Computed values

pristine Mo(110) compared with an amorphous Si₃N₄ surface carrying 4.3 NH₂ and 4.3 NH groups per nm², initial uptake of MoCl5 after the inhibitor benzaldehyde (100 Pa; a layer with a one-molecule gap in each cell wherever it stays), partial pressure of the precursor: 10 Pa / transition-state theory on rev-vdW-DF2//r2SCAN+rVV10 (no better than guessing on published processes) (remark: this method missed its lab check on sticking probabilities; first steps on ideal surfaces, not a film's selectivity; one patch of a glass that a learned potential made; the limits are for a further step that takes 1 s or no time; the slab has a lower form; this approach missed its lab check on selectivity; uptake on Mo(110) may be too high; uptake on Si3N4 may be too high) / lower limit of log10 of the uptake-rate ratio Mo(110)/Si₃N₄ at 550 °C 0.4 / orders of magnitude by which uptake on Mo(110) is faster than on Si₃N₄ at 550 °C, upper limit 1.4